RbKCdO$_{2}$ (space group I4mm) by DFT (r2SCAN) => V/N 23.0 Å^3/atom
Ga2S2Te (space group I41md) by DFT (r2SCAN) => lowest photon energy hν with α ≥ 10 μm⁻¹ 2.902 eV, optical reflectivity at a wavelength of 589 nm 22.39 %, RI at 589 nm 2.796, imaginary part of the refractive index at 589 nm 0.000, RI at 193 nm 2.030, imaginary part of the refractive index at 193 nm 1.889
BaMg$_{3}$Ag$_{2}$ (space group P6/mmm) by v2-sregTM => electronic density of states near the Fermi level (within about 0.4 eV) 0.587 states/eV per atom
AlGaTe$_{3}$ (space group Imm2), 1/1 SL by SOGGA => V/N 33.8 Å^3/atom